Calculated properties

r²SCAN run on orthorhombic MgMn4AlB4 (Pmmm, No. 47) finished: E_form = -0.31 eV atom⁻¹
r2SCAN+rVV10 run on rhombohedral Sc2Sn2O5 (R-3m, No. 166) finished: E_form = -2.60 eV atom⁻¹
r2SCAN+U run on orthorhombic Mg2FeGaMo2O8 (Pmma, No. 51) finished: E_form = -2.24 eV atom⁻¹
r2SCAN+U run on triclinic TiNbF6 (P-1, No. 2) finished: E_form = -3.34 eV atom⁻¹
r²SCAN run on triclinic Sr2ZnO2(SeO4) (P1, No. 1) finished: E_form = -1.97 eV atom⁻¹
r2SCAN+U run on triclinic Mn4AlW2SiO12 (P-1, No. 2) finished: E_form = -2.30 eV atom⁻¹
r²SCAN run on orthorhombic Sc20Mn3Ni4 (Amm2, No. 38) finished: E_form = -0.15 eV atom⁻¹
r²SCAN run on tetragonal ZrRh4Ir (P4/mmm, No. 123) finished: E_form = -0.48 eV atom⁻¹
r2SCAN+rVV10 run on tetragonal Sn3Bi2 (I4/mmm, No. 139) finished: E_form = 0.18 eV atom⁻¹
r2SCAN+rVV10 run on monoclinic Ru2InSb5 (P2_1, No. 4) finished: E_form = -0.20 eV atom⁻¹
PBEsol run on trigonal tetrairon nitride (Fe4N) (P312, No. 149) finished: E_form = -0.08 eV atom⁻¹; vs observed: Fe4N (Pm-3m): formation enthalpy = -10.868 kJ/mol (298 K)
r2SCAN+rVV10 run on Y4FeAs4O (Cm) finished: E_form = -1.84 eV atom⁻¹